Simulation summary

[DFT (r2SCAN)] Na2Cu3Ge4O12 (P-1): rms displacement along one axis at 0 K (Na) = 0.066 Å, rms displacement along one axis at 0 K (Cu) = 0.043 Å, rms displacement along one axis at 0 K (Ge) = 0.037 Å, rms displacement along one axis at 0 K (O) = 0.060 Å